First-principles data

Ir-on-Ir(111) thermal ALD with the Ir(C₂H₄)₂(acac) half-cycle followed by the CH₃CH₂OH half-cycle, doses: 10 Pa for 2 s then 100 Pa for 10 s, with 5 s purges, acac: acetylacetonate
functional: a mean-field microkinetic model on optB88-vdW//rev-vdW-DF2 (worse than guessing on published processes)
remark: this model missed its lab check; the model has no sink for the precursor's carbon, so any that stays limits growth; no growth of Ir, with solid C favoured; that may be false, as this functional puts deposition too far uphill; not yet steady
net Ir growth per cycle at 100 °C: 0.0095 atoms/nm²

thermal ALD of IrSi on Si-terminated IrSi(011) (axes b < a < c) from IrCp(CO)2, then SiH3N(CH3)2, doses: 10 Pa for 2 s then 100 Pa for 10 s, with 5 s purges
functional: a mean-field microkinetic model on r2SCAN+rVV10//rev-vdW-DF2 (worse than guessing on published processes)
remark: this model missed its lab check; growth from the precursor alone may be false; the precursor already loosens a ligand as it lands; the model has no sink for the precursor's carbon, so any that stays limits growth; no growth of IrSi, with solid SiC favoured; that may be false, as this functional puts deposition too far uphill
net Ir growth per cycle at 200 °C: 0.00 atoms/nm²
net Si growth per cycle at 200 °C: 0.00 atoms/nm²